Simulation summary

PBEsol run on mäkinenite (nickel selenide) finished: energy of formation = -0.34 eV/atom; vs experiment: NiSe (phase not stated): formation enthalpy = -14.7 kcal/mol (precipitated)
MACE-MPA-0 (machine-learned potential) run on Ti4GaSn (P-6m2), 1/1 superlattice finished: energy of formation = -0.36 eV/atom
PBE+D3(BJ) run on chalcopyrite magnesium germanium arsenide finished: energy of formation = -0.21 eV/atom
PBE+D3(BJ) run on MoTeSe (R3m) finished: energy of formation = -0.45 eV/atom
PBEsol run on CoPtNi (P3m1) finished: energy of formation = 0.02 eV/atom
PBEsol run on Ni2MnFe (P-6m2), 2/2 superlattice finished: energy of formation = 0.03 eV/atom
PW91 run on CoNiAgCuSn4 (Pm), 2/2 superlattice (remark: doubtful: it includes the strain energy of another functional's geometry) finished: energy of formation = -0.05 eV/atom
r2SCAN+rVV10 run on FeRuCo3Ni3 (P-4m2), 1/1 superlattice (remark: doubtful: it includes the strain energy of another functional's geometry) finished: energy of formation = 0.01 eV/atom
LDA run on Zr2S2SeTe (Cm) (remark: doubtful: it includes the strain energy of another functional's geometry) finished: energy of formation = -1.38 eV/atom
PBEsol run on Y2TaNbO8 (P-4m2), 1/1 superlattice (remark: doubtful: it includes the strain energy of another functional's geometry) finished: energy of formation = -3.21 eV/atom
PET-OMAD-S+D3(BJ) (machine-learned potential) run on WMoSe2S2 (P3m1), 4 + 4 superlattice finished: energy of formation = -0.84 eV/atom
r2SCAN run on Pb2HfZrO6 (P4mm), 1/1 superlattice (remark: doubtful: it includes the strain energy of another functional's geometry) finished: energy of formation = -2.82 eV/atom